Calculated properties

- Ni6InSnBiSb in Pmm2: GGA-PBE formation enthalpy 0.09 eV/atom
- ordered RuGe0.25Sn0.75 in R3: MACE-MPA-0 (machine-learned potential) formation enthalpy -0.13 eV/atom